At the r2SCAN meta-GGA level, Ca3As2 [#63] shows a calculated least direct gap of 1.44 eV.
According to r2SCAN meta-GGA, FeRu5Al4 [#123] has a net moment of 0.00 μB per atom.
At the DFT (PBEsol) level, BaNiC2 [#123] shows an energy of formation of 0.02 eV per atom.
According to rev-vdW-DF2, SnSiSe3 [Cc] has a volume of 29.1 Å³ per atom.
At the r2SCAN meta-GGA level, LiNiN [#26] shows a volume of 12.7 Å³ per atom.
At the r2SCAN meta-GGA level, Gd2IrO5 [#62] shows a density of 8.66 g/cm³, an energy above competing phases of 177 meV/atom and a cohesive energy of 6.20 eV/atom.
According to r2SCAN meta-GGA, MgBeH4 [#88] (remark: the crystal is unstable) has an energy to give off H2 of -0.02 eV per molecule.
At the r2SCAN meta-GGA level, Zr2SiN4 [Pbam] shows a density of 5.99 g/cm³, an energy above competing phases of 222 meV/atom, a cohesive energy of 6.44 eV/atom and a states at Fermi level of 0.01 per eV per atom.
According to r2SCAN meta-GGA, Al2BN3 [#4] has a volume of 9.5 Å³ per atom.
At the r2SCAN meta-GGA level, MnZr3N5 [#10] shows an energy above competing phases of 35 meV/atom.
According to evGW0, ScIn(BO3)2 [#148] has a calculated band gap of 7.11 eV.
At the DD-r²SCANH with spin-orbit coupling level, Lu2B4O9 [#2] shows an excess of the least direct gap over the band gap by DD-r2SCANH of 0.11 eV.
According to r²SCAN+rVV10, Rh3SbTe5 [#6] has an energy of formation of -0.51 eV per atom.
According to r2SCAN meta-GGA, EuPtTiTe5 [#6] has a density of 7.11 g/cm³, an energy above competing phases of 132 meV/atom, a cohesive energy of 3.82 eV/atom and a states at Fermi level of 0.54 per eV per atom.
At the HSE06 hybrid DFT level, Rb2MnBrCl6 [#12] shows a volume of 31.9 Å³ per atom.
According to r²SCAN+U, Fe3O4 [#141] has a density of 5.02 g/cm³ and an energy above competing phases of 15 meV/atom. As measured, Fe3O4 (magnetite, Fd-3m) has a density of 5.2 g/cm³ (synthetic).